Formula  System  Method  Remark  Result
α-cristobalite SiO2(101) with 4.9 single silanols per nm²  N atom (in a molecule with no bond to the surface; bonded to 2 C and Hf; accepting an H bond from O; one of 4 alike) of intact adsorbed Hf(NEt2)4, coverage 0.61 per nm²  r²SCAN ΔSCF on r²SCAN+rVV10 geometries  its lab check passed, but had no case like this; at best metastable, as a reacted form is lower  E$_B$(N 1s) (adsorbate-free surface E$_{vac}$ = 0, calibrated to one experimental line) 402.83 eV
non-crystalline Si$_3$N$_4$ functionalized with NH$_2$ at 4.3 groups/nm² and NH at 4.3 groups/nm²  surface N atom (bonded to 2 H and 2 Si; donating an H bond to Cl; 1.0 Å below the adsorbate-free surface's top heavy atom) beside reacted HCl (split into Cl (with no bond to the surface) and H (on N)), coverage 0.86 per nm²  PBEsol ΔSCF on r²SCAN+rVV10 geometries  its lab check passed, but had no case like this; one small patch, and a learned potential made the glass; the surface is metastable, as it has a lower form; other products may be lower  E$_B$(N 1s) (adsorbate-free surface E$_{vac}$ = 0, calibrated to one experimental line) 403.36 eV; ΔBE(N 1s) vs. the substrate peak 2.19 eV
clean Ru(0001) surface  N atom (bonded to H, and to 3 Ru of the surface) of intact adsorbed NH, coverage 0.99 per nm²  RPBE ΔSCF on r²SCAN+rVV10 geometries  -  N 1s core-level binding energy relative to E$_F$ (calibrated against one experimental peak) 397.72 eV